Computed values

formula & space group & case & theory & remark & result \\
\hline
IrO2 & P42/mnm & B trapped at a vacancy of Ir, B next to 3 O, including the vacancy's formation, B taken from α-rhombohedral B, removed Ir referred to the pure element & PBEsol on rescaled r²SCAN geometries & not checked against measurements & solution energy without ZPE correction -1.49 eV \\
Ni$_3$Al & Pm$\bar{3}$m & I at a vacancy trap on the Ni sublattice, 11 Ni and 1 Al around I, one Al hop giving V_Al + Al_Ni, vacancy E$_f$ included, relative to I in I2(g) and removed Ni in its elemental phase & r²SCAN+rVV10 on rescaled r²SCAN geometries & not checked against measurements; run without spin, though r2SCAN would give the crystal moments & solution energy without ZPE correction 2.81 eV; solution energy including r2SCAN zero-point energy 2.84 eV \\